Computed values

## Bi_4/β-Si3N4(10-10), NH2 density 4.5 nm⁻², NH density 4.5 nm⁻², lowest-energy non-flat-lying structure
r²SCAN+rVV10 results
shortest Bi-Bi distance within the cluster: 2.97 Å
shortest distance to a surface H atom: 3.08 Å
net Bader charge on the cluster: 0.08 e
net Hirshfeld spin moment on the cluster: 0.0 μB
adhesion energy against the free cluster frozen in this shape (positive if bound): 0.82 eV

## HBr adsorbed on α-cristobalite SiO2(101) with 4.9 OCH3 per nm², coverage 0.61 per nm², reacted: split into CH3Br (with CH3 from the surface, unbound) and H (on O), 1 Br-H bond opened
HSE06-D3//r²SCAN+rVV10 results
remark: not checked against measurements; other products may be lower
reactive adsorption energy from the gas (negative if exothermic): -0.82 eV